Calculated properties

r²SCAN predicts that the Pd-Au-In compound Pd₃AuIn (C2/c, monoclinic) has a DOS within ~0.4 eV of EF of 0.377 states/eV per atom.